First-principles data

Calculations on an O atom (neighbours Ga at 1.81 Å (which has 4 O), In at 2.07 Å (5 O), In at 2.14 Å (6 O)) in a-InGaZnO (In:Ga:Zn = 3:1:1) (quenched, defect-free, sample ID 2, 1 eV broadening applied, energy calibrant: measured ZnO peak) with LAK with a full core hole on r²SCAN geometries (remark: such values missed their lab check; a learned potential made the glass) yield an O K-edge XANES onset energy at σ = 0.25 Mb of 532.05 eV, an O K-edge XAS intensity-weighted average energy (IWAE, 528–548 eV) of 538.55 eV, an O K-edge XAS peak position (1st of 2 peaks) of 534.1 eV and an absorption peak position E_peak at the O K edge (peak 2 of 2) of 536.4 eV.
With r²SCAN with a full core hole, we obtain for an O atom (of a hydroxyl; neighbours Ga at 1.89 Å (which has 4 O), Zn at 2.00 Å (4 O); H at 0.969 Å; 0.97 Å from the defect) at interstitial H (charge +1; as a hydroxyl; nearest metals Ga at 2.4 Å, Zn at 2.4 Å, Ga at 2.6 Å, In at 2.9 Å and Ga at 3.1 Å) in a-InGaZnO (In:Ga:Zn = 1:3:6) (broadened by 1 eV, energy scale aligned to the experimental peak of ZnO) (remark: such values missed their lab check; a learned potential made the glass) an O K-edge XANES onset energy at σ = 0.25 Mb of 533.91 eV, an O K-edge XAS intensity-weighted average energy (IWAE, 528–548 eV) of 539.41 eV, an O K-edge XAS peak position (1st of 2 peaks) of 536.4 eV and an absorption peak position E_peak at the O K edge (peak 2 of 2) of 539.4 eV.
With r²SCAN with half a core hole, we obtain for an O atom (neighbours Zn at 1.92 Å (which has 4 O), Zn at 2.11 Å (5 O), In at 2.12 Å (6 O), In at 2.16 Å (6 O)) in low-density amorphous InGaZnO₄ (5.24 g/cm³) (quenched, defect-free, sample ID 2, 1 eV broadening applied, energy calibrant: measured ZnO peak) (remark: such values missed their lab check; a learned potential made the glass) an O K-edge XANES onset energy at σ = 0.25 Mb of 531.73 eV, an O K-edge XAS intensity-weighted average energy (IWAE, 528–548 eV) of 538.97 eV, an O K-edge XAS peak position (1st of 2 peaks) of 534.6 eV and an absorption peak position E_peak at the O K edge (peak 2 of 2) of 539.5 eV.
Calculations on an O atom (of a hydroxyl; neighbours In at 2.16 Å (which has 6 O), Zn at 2.16 Å (5 O), Zn at 2.18 Å (5 O); H at 0.966 Å; 0.97 Å from the defect) at interstitial H (charge +1; as a hydroxyl; nearest metals Zn at 2.6 Å, Zn at 2.6 Å, In at 2.6 Å, Zn at 2.8 Å and Zn at 2.8 Å) in amorphous In-Ga-Zn oxide (In:Ga:Zn = 5:1:6) (1 eV broadening, energy scale calibrated to ZnO's measured peak) with LAK with a full core hole on r²SCAN geometries (remark: such values missed their lab check; a learned potential made the glass; includes a lasting rearrangement of the glass) yield an O K-edge XANES onset energy at σ = 0.25 Mb of 532.82 eV, an O K-edge XAS intensity-weighted average energy (IWAE, 528–548 eV) of 539.32 eV, an O K-edge XAS peak position (1st of 2 peaks) of 535.1 eV and an absorption peak position E_peak at the O K edge (peak 2 of 2) of 538.5 eV.
With r²SCAN with a full core hole, we obtain for an O atom (of a hydroxyl; neighbours In at 2.16 Å (which has 5 O), In at 2.22 Å (6 O); H at 0.980 Å; 0.98 Å from the defect) at interstitial H (charge +1; as a hydroxyl; nearest metals Zn at 2.5 Å, In at 2.6 Å, In at 2.7 Å, In at 2.9 Å and In at 3.2 Å) in amorphous In-Ga-Zn oxide (In:Ga:Zn = 2:1:1) (1 eV broadening, energy scale calibrated to ZnO's measured peak) (remark: such values missed their lab check; a learned potential made the glass) an O K-edge XANES onset energy at σ = 0.25 Mb of 533.15 eV, an O K-edge XAS intensity-weighted average energy (IWAE, 528–548 eV) of 538.96 eV, an O K-edge XAS peak position (1st of 3 peaks) of 535.7 eV, an absorption peak position E_peak at the O K edge (peak 2 of 3) of 541.2 eV and a position of the 3rd of 3 oxygen K-edge X-ray absorption peaks of 545.7 eV.
Calculations on an O atom (of a hydroxyl; neighbours Zn at 1.94 Å (which has 4 O), In at 2.13 Å (6 O), In at 2.31 Å (5 O); H at 1.046 Å; 1.05 Å from the defect) at interstitial H (charge +1; as a hydroxyl; nearest metals Zn at 2.3 Å, Zn at 2.4 Å, In at 2.6 Å, In at 2.6 Å and In at 2.8 Å) in a-InGaZnO (In:Ga:Zn = 3:1:2) (broadened by 1 eV, energy scale aligned to the experimental peak of ZnO) with r²SCAN with a full core hole (remark: such values missed their lab check; a learned potential made the glass) yield an O K-edge XANES onset energy at σ = 0.25 Mb of 533.36 eV, an O K-edge XAS intensity-weighted average energy (IWAE, 528–548 eV) of 539.70 eV, an O K-edge XAS peak position (1st of 2 peaks) of 535.3 eV and an absorption peak position E_peak at the O K edge (peak 2 of 2) of 539.8 eV.
Calculations on an O atom (neighbours Zn at 1.97 Å (which has 4 O), In at 2.13 Å (6 O), Zn at 2.13 Å (4 O), In at 2.15 Å (5 O); 2.89 Å from the defect) at an O vacancy (charge +2; the missing O was bonded to 2 Ga and 1 Zn; nearest metals Zn at 2.1 Å, Ga at 2.3 Å, Ga at 2.8 Å, Zn at 3.1 Å and In at 3.1 Å) in amorphous In-Ga-Zn oxide (In:Ga:Zn = 2:1:2) (1 eV broadening, energy scale calibrated to ZnO's measured peak) with LAK with a full core hole on r²SCAN geometries (remark: such values missed their lab check; a learned potential made the glass) yield an O K-edge XANES onset energy at σ = 0.25 Mb of 531.63 eV, an O K-edge XAS intensity-weighted average energy (IWAE, 528–548 eV) of 538.41 eV, an O K-edge XAS peak position (1st of 2 peaks) of 533.9 eV and an absorption peak position E_peak at the O K edge (peak 2 of 2) of 537.9 eV.
Calculations on an O atom (neighbours Zn at 2.02 Å (which has 4 O), Zn at 2.05 Å (4 O), Zn at 2.11 Å (4 O), In at 2.13 Å (5 O); 2.62 Å from the defect) at an O vacancy (charge 0; the missing O was bonded to 2 In, 1 Ga and 1 Zn; nearest metals In at 1.7 Å, Zn at 1.9 Å, In at 2.5 Å, Ga at 2.6 Å and Zn at 3.5 Å) in amorphous In-Ga-Zn oxide (In:Ga:Zn = 4:2:3) (1 eV broadening, energy scale calibrated to ZnO's measured peak) with r²SCAN with half a core hole (remark: such values missed their lab check; a learned potential made the glass; it may ionize in a larger cell) yield an O K-edge XANES onset energy at σ = 0.25 Mb of 530.79 eV, an O K-edge XAS intensity-weighted average energy (IWAE, 528–548 eV) of 538.36 eV, an O K-edge XAS peak position (1st of 2 peaks) of 534.6 eV and an absorption peak position E_peak at the O K edge (peak 2 of 2) of 538.4 eV.
Calculations on the mean spectrum of 32 random O atoms in amorphous indium gallium oxide with an atomic In:Ga ratio of 3:1 (no defects, spectrum broadened by 1 eV and calibrated in energy to the experimental ZnO peak) with r²SCAN with half a core hole (remark: such values missed their lab check; a learned potential made the glass) yield an O K-edge XANES onset energy at σ = 0.25 Mb of 531.68 eV, an O K-edge XAS intensity-weighted average energy (IWAE, 528–548 eV) of 538.56 eV, an O K-edge XAS peak position (1st of 2 peaks) of 533.8 eV and an absorption peak position E_peak at the O K edge (peak 2 of 2) of 538.2 eV.
With r²SCAN with a full core hole, we obtain for an O atom (neighbours In at 2.04 Å (which has 5 O), In at 2.06 Å (6 O), In at 2.09 Å (5 O)) in In₂O₃ in the amorphous state (quenched, defect-free, sample ID 2, 1 eV broadening applied, energy calibrant: measured ZnO peak) (remark: such values missed their lab check; a learned potential made the glass) an O K-edge XANES onset energy at σ = 0.25 Mb of 531.35 eV, an O K-edge XAS intensity-weighted average energy (IWAE, 528–548 eV) of 538.26 eV, an O K-edge XAS peak position (1st of 2 peaks) of 533.8 eV and an absorption peak position E_peak at the O K edge (peak 2 of 2) of 537.7 eV.
With LAK with a full core hole on r²SCAN geometries, we obtain for an O atom (of a hydroxyl; neighbours Ga at 1.87 Å (which has 4 O), In at 2.21 Å (6 O), Zn at 2.30 Å (5 O); H at 0.977 Å; 0.98 Å from the defect) at interstitial H (charge +1; as a hydroxyl; nearest metals Ga at 2.4 Å, Zn at 2.7 Å, In at 2.7 Å, Ga at 2.8 Å and In at 3.0 Å) in amorphous In-Ga-Zn oxide (In:Ga:Zn = 1:2:1) (1 eV broadening, energy scale calibrated to ZnO's measured peak) (remark: such values missed their lab check; a learned potential made the glass) an O K-edge XANES onset energy at σ = 0.25 Mb of 534.23 eV, an O K-edge XAS intensity-weighted average energy (IWAE, 528–548 eV) of 539.41 eV, an O K-edge XAS peak position (1st of 2 peaks) of 536.2 eV and an absorption peak position E_peak at the O K edge (peak 2 of 2) of 541.6 eV.
With LAK with a full core hole on r²SCAN geometries, we obtain for an O atom (neighbours Ga at 1.85 Å (which has 4 O), Ga at 1.94 Å (4 O), Ga at 1.99 Å (5 O)) in Ga₂O₃ in the amorphous state (quenched, defect-free, sample ID 3, 1 eV broadening applied, energy calibrant: measured ZnO peak) (remark: such values missed their lab check; a learned potential made the glass) an O K-edge XANES onset energy at σ = 0.25 Mb of 532.92 eV, an O K-edge XAS intensity-weighted average energy (IWAE, 528–548 eV) of 538.65 eV, an O K-edge XAS peak position (1st of 2 peaks) of 534.9 eV and an absorption peak position E_peak at the O K edge (peak 2 of 2) of 537.4 eV.
With r²SCAN with a full core hole, we obtain for an O atom (neighbours Zn at 1.98 Å (which has 4 O), Zn at 1.98 Å (4 O), Zn at 2.00 Å (4 O), In at 2.16 Å (6 O)) in amorphous In-Ga-Zn oxide (In:Ga:Zn = 5:1:3) (defect-free, quenched sample 1, 1 eV broadening, energy scale calibrated to ZnO's measured peak) (remark: such values missed their lab check; a learned potential made the glass) an O K-edge XANES onset energy at σ = 0.25 Mb of 531.89 eV, an O K-edge XAS intensity-weighted average energy (IWAE, 528–548 eV) of 538.43 eV, an O K-edge XAS peak position (1st of 2 peaks) of 534.7 eV and an absorption peak position E_peak at the O K edge (peak 2 of 2) of 537.1 eV.
With r²SCAN with half a core hole, we obtain for an O atom (neighbours Zn at 1.93 Å (which has 4 O), In at 2.05 Å (5 O), In at 2.17 Å (5 O)) in a-InGaZnO (In:Ga:Zn = 1:1:2) (quenched, defect-free, sample ID 2, 1 eV broadening applied, energy calibrant: measured ZnO peak) (remark: such values missed their lab check; a learned potential made the glass) an O K-edge XANES onset energy at σ = 0.25 Mb of 531.19 eV, an O K-edge XAS intensity-weighted average energy (IWAE, 528–548 eV) of 538.40 eV, an O K-edge XAS peak position (1st of 3 peaks) of 533.0 eV, an absorption peak position E_peak at the O K edge (peak 2 of 3) of 537.7 eV and a position of the 3rd of 3 oxygen K-edge X-ray absorption peaks of 546.7 eV.
With LAK with a full core hole on r²SCAN geometries, we obtain for an O atom (neighbours In at 2.05 Å (which has 5 O), In at 2.09 Å (5 O), In at 2.18 Å (6 O); 2.54 Å from the defect) at an O vacancy (charge 0; the missing O was bonded to 4 In; nearest metals In at 1.9 Å, In at 2.1 Å, In at 2.2 Å, In at 2.4 Å and Zn at 3.5 Å) in amorphous indium zinc oxide with an atomic In:Zn ratio of 1:1 (broadened by 1 eV, energy scale aligned to the experimental peak of ZnO) (remark: such values missed their lab check; a learned potential made the glass; it may ionize in a larger cell) an O K-edge XANES onset energy at σ = 0.25 Mb of 531.25 eV, an O K-edge XAS intensity-weighted average energy (IWAE, 528–548 eV) of 538.21 eV, an O K-edge XAS peak position (1st of 2 peaks) of 532.7 eV and an absorption peak position E_peak at the O K edge (peak 2 of 2) of 537.2 eV.